r2SCANh gives K2CdO2 [Pbcn] a calculated min. direct gap of 2.62 eV, a theoretical density of 3.90 g/cc and an energy relative to the most stable decomposition products of -20 meV/atom. r2SCAN predicts that B2GeIr5Sc2 [P4/mbm] has a ΔHf of -0.84 eV/atom.